1. GeSb2S2Te2, sheet: DFT (LDA) (remark: doubtful) E_vac − E_CBM 5.7 eV
2. Bi2S3, sheet: DFT-PBEsol E_vac − E_CBM 4.5 eV
3. BiSb5Te9, sheet: PBE0@PBE E_vac − E_CBM 4.0 eV
4. Sb4S3SeTe2, sheet: SCAN (remark: doubtful) E_vac − E_CBM 4.5 eV
5. SnBiSbSe4, sheet: HSE03 (remark: doubtful) E_vac − E_CBM 5.0 eV
6. WSSe, sheet: DFT-PBE (remark: doubtful) E_vac − E_CBM 3.4 eV
7. MoS2, sheet, +1.6% uniaxial strain in its plane, at right angles to a shortest lattice vector, other dimensions held: DFT-PBEsol E_vac − E_CBM 4.3 eV
8. Mn2AsPS6, sheet, +3% biaxial strain in its plane: DFT-PBEsol (remark: doubtful) E_vac − E_CBM 4.8 eV
9. In2TeSe, sheet, +2.25% biaxial strain in its plane: DFT-PBE (remark: doubtful) E_vac − E_CBM 4.4 eV
10. Sb2Te3, sheet, -0.5% biaxial strain in its plane: DFT-PBE E_vac − E_CBM 4.3 eV
11. Bi, sheet: HSEsol (remark: doubtful: the k-points may have missed a band edge, or a crossing of bands) E_vac − E_CBM 3.4 eV
12. TlI, sheet: DFT-PBEsol E_vac − E_CBM 2.6 eV
13. InScS3, sheet: PBE+D3(BJ) E_vac − E_CBM 5.8 eV
14. SnSiS2Se2, sheet, -1.2% biaxial strain in its plane: PBEsol+SOC (remark: doubtful) E_vac − E_CBM 5.4 eV
15. LiBiCl4, sheet: DFT-r2SCAN E_vac − E_CBM 4.4 eV
16. In4Te2SeS, sheet: DFT-PBE (remark: doubtful) E_vac − E_CBM 4.3 eV